Simulation summary

Formula & Space group & Case & Functional & Result \\
\hline
VP2O7 & P21 & - & HSE06 hybrid DFT & calculated energy gap between occupied and unoccupied states 2.789 eV; maximum local spin moment 0.857 μ_B \\
PbSe6Sn5 & C2/m, monoclinic & neutral vacancy on the tin sublattice (site 3 of 3), 36-atom cell & DFT (PBEsol) & calculated energy gap between occupied and unoccupied states 0.000 eV \\
M-type gadolinium tantalate & - & substitutional iridium on the tantalum site, 1 in 4 & HSE06 hybrid DFT & calculated energy gap between occupied and unoccupied states 1.534 eV; total spin moment m_s of the cell 30 μ_B; maximum local spin moment 6.943 μ_B \\
Al2O5Si & Pnnm, orthorhombic & substitutional hydrogen on the oxygen site (site 4 of 4), 1 in 20 & RS-DDH & calculated energy gap between occupied and unoccupied states 3.786 eV; total spin moment m_s of the cell 1 μ_B; maximum local spin moment 0.157 μ_B \\